Simulation summary

Compound; Space group; Method; Energy relative to the composition-weighted average of Rb₂PdCl₃I and Rb₂PdBr₃I in their Amm2 forms [meV per atom]
Br2 Cl1 I1 Pd1 Rb2; Amm2, no. 38; LAK; 1.699